First-principles data

a Ga dangling bond (backed by three N) with Ge in place of the Ga near the interface of Si3N4 on the polar faces of Al0.25Ga0.75N, 0.6 Å into the Al0.25Ga0.75N from interface 1, the metal face, (0001), of Al0.25Ga0.75N against Si3N4 / hybrid DFT (HSE06) (remark: one site in one model; this method missed its lab check) / transition level above valence band of Al0.25Ga0.75N (+2/+1): 1.44 eV / transition level above valence band of Al0.25Ga0.75N (+1/0): 1.70 eV